Calculated properties

formula	space group	system	method	result
TaAs	I41md	-	rev-vdW-DF2	lowest zone-centre optic mode frequency (negative when imaginary) 120.8 1/cm
LiBSe2	No. 8	at 20 GPa	PBE0	computed Eg 0.00 eV